At the r²SCAN+rVV10 level, one Sb atom on defect-free freestanding single-layer 1T-TiS2 (at the transition state for passing through) (remark: the spin state depends on the k-mesh) shows a local magnetic moment on the Sb atom from Hirshfeld partitioning of 0.00 μB and a net magnetic moment (spin) of 0 μB.

According to r²SCAN+rVV10, one Sb atom on free-standing monolayer 1T-HfS2 with one S vacancy in the upper face (where it lands from below) (remark: the spin state depends on the k-mesh) has a local magnetic moment on the Sb atom from Hirshfeld partitioning of 0.83 μB and a net magnetic moment (spin) of 1 μB.

According to r²SCAN+rVV10, one Sb atom on defect-free freestanding single-layer 1T-SnS2 (where it lands) (remark: the spin state depends on the k-mesh) has a local magnetic moment on the Sb atom from Hirshfeld partitioning of 0.47 μB and a net magnetic moment (spin) of 1 μB.